Calculated properties

crystal; space group; method; result
Ba2Zn3InAl4; #115; DFT (r2SCAN); "interband contribution to ε2 at 3 eV 15; interband contribution to ε2 at 5 eV 5.0"
Ba2Au3In; #69; DFT (r2SCAN); "interband contribution to ε2 at 0.5 eV 56; interband contribution to ε2 at 0.75 eV 30; interband contribution to ε2 at 1 eV 19; interband contribution to ε2 at 1.25 eV 18; interband contribution to ε2 at 1.5 eV 17; interband contribution to ε2 at 2 eV 11"